First-principles data

## Pd2 Si2 Y1 [I4/mmm, no. 139]
GGA-PBEsol results
mean density of states in a window of roughly ±0.2 eV centred on E_F: 0.486 states/eV per atom
ħω_p (directional average): 5.419 eV
in-plane Drude plasma frequency: 4.594 eV
c-axis Drude plasma frequency: 6.775 eV
ρ_0λ averaged over transport directions: 11.03 10⁻¹⁶ Ω m²
ρλ figure of merit for basal-plane transport: 14.52 10⁻¹⁶ Ω m²

## NiPd [Pm-3m], at 1.5 GPa
PW91 results
remark: doubtful
mean density of states in a window of roughly ±0.2 eV centred on E_F: 1.466 states/eV per atom

## cubic Laves phase yttrium dialuminide, (001) biaxial strain, ε = -1%
PW91 results
mean density of states in a window of roughly ±0.2 eV centred on E_F: 0.588 states/eV per atom
elastic strain energy: 2.542 meV/atom
direction-averaged in-plane stress σ_ip (positive for tension): -1.998 GPa

## C1 Nb2 Si1 [R-3m, no. 166]
LDA results
mean density of states in a window of roughly ±0.2 eV centred on E_F: 0.654 states/eV per atom
Fermi velocity averaged over the Fermi surface: 4.770 10⁵ m/s

## Mo1 Ni1 Si4 [R-3m, no. 166]
LDA results
remark: doubtful
mean density of states in a window of roughly ±0.2 eV centred on E_F: 0.266 states/eV per atom

## Ni2 Ru1 Sn1 [Fm-3m, no. 225]
PBE+rVV10L results
mean density of states in a window of roughly ±0.2 eV centred on E_F: 1.305 states/eV per atom
Fermi velocity averaged over the Fermi surface: 1.530 10⁵ m/s

## C15 RbBi2, in the KBi2 lattice
revPBE results
remark: doubtful
mean density of states in a window of roughly ±0.2 eV centred on E_F: 0.649 states/eV per atom

## Li2RhAl [F-43m]
rev-vdW-DF2 results
mean density of states in a window of roughly ±0.2 eV centred on E_F: 0.340 states/eV per atom
Fermi velocity averaged over the Fermi surface: 7.693 10⁵ m/s

## ordered InP0.25Sb0.75 [P3m1, no. 156], (0001) biaxial strain, ε = +1.6%
r²SCAN results
mean density of states in a window of roughly ±0.2 eV centred on E_F: 0.039 states/eV per atom

## rock-salt yttrium bismuthide [Fm-3m, no. 225]
GGA-PBE results
mean density of states in a window of roughly ±0.2 eV centred on E_F: 0.149 states/eV per atom

## Mo2 O3 S3 [C2/m, no. 12], at 7.5 GPa
GGA-PBE results
mean density of states in a window of roughly ±0.2 eV centred on E_F: 0.315 states/eV per atom

## Ga2NP [P3m1], +2% biaxial strain in the (0001) plane
SCAN results
mean density of states in a window of roughly ±0.2 eV centred on E_F: 0.063 states/eV per atom

## ordered W0.5Mo0.5N [P-3m1, no. 164], sheared by +5.4% between the [0001] and [11-20] axes
GGA-PBEsol results
mean density of states in a window of roughly ±0.2 eV centred on E_F: 0.442 states/eV per atom
Fermi velocity averaged over the Fermi surface: 7.219 10⁵ m/s
elastic strain energy: 26.95 meV/atom
shear stress τ: 16.13 GPa

## Pd1 Sb2 Sn1 [R3m, no. 160], in the NiSnSb2 lattice
LDA results
mean density of states in a window of roughly ±0.2 eV centred on E_F: 0.467 states/eV per atom
Fermi velocity averaged over the Fermi surface: 7.351 10⁵ m/s

## Au2ClBr [Amm2]
GGA-PBEsol results
mean density of states in a window of roughly ±0.2 eV centred on E_F: 0.202 states/eV per atom
Fermi velocity averaged over the Fermi surface: 3.654 10⁵ m/s

## Mg1 Se2 Sn1 [P-6m2, no. 187]
rev-vdW-DF2 results
remark: doubtful
mean density of states in a window of roughly ±0.2 eV centred on E_F: 0.104 states/eV per atom

## B2 Pr1 Ru3 [P6/mmm, no. 191]
GGA-PBEsol results
mean density of states in a window of roughly ±0.2 eV centred on E_F: 1.156 states/eV per atom
spin polarization near the Fermi level: 48.90 %
maximum local spin moment: 1.609 μ_B

## C1 Ge2 Nb1 Pb2 [P3m1, no. 156]
GGA-PBE results
mean density of states in a window of roughly ±0.2 eV centred on E_F: 0.522 states/eV per atom

## Ba4AlSn3 [Pmm2], +1.2% biaxial strain in the (001) plane
RPBE results
mean density of states in a window of roughly ±0.2 eV centred on E_F: 0.450 states/eV per atom
elastic strain energy: 1.968 meV/atom
direction-averaged in-plane stress σ_ip (positive for tension): 0.660 GPa

## Hf1 Mo1 N4 V2 [P2/m, no. 10], (001) biaxial strain, ε = -1.6%
LDA results
mean density of states in a window of roughly ±0.2 eV centred on E_F: 0.361 states/eV per atom

## Mo1 O6 Te1 [P4/mmm, no. 123]
LDA results
remark: doubtful
mean density of states in a window of roughly ±0.2 eV centred on E_F: 0.134 states/eV per atom

## Mo1 Si4 Ti2 Zr1 [Pm, no. 6], under uniaxial strain of +1.2% in the [100] direction
LDA results
mean density of states in a window of roughly ±0.2 eV centred on E_F: 0.520 states/eV per atom
elastic strain energy: 1.822 meV/atom
applied uniaxial stress (σ > 0 for tension): 3.363 GPa

## strontium monosilicide [Cmcm, no. 63]
GGA-PBE results
mean density of states in a window of roughly ±0.2 eV centred on E_F: 0.373 states/eV per atom
Fermi velocity averaged over the Fermi surface: 3.818 10⁵ m/s

## GeSi3C6 [R3m], at 1 GPa
GFN1-xTB (tight binding) results
mean density of states in a window of roughly ±0.2 eV centred on E_F: 0.162 states/eV per atom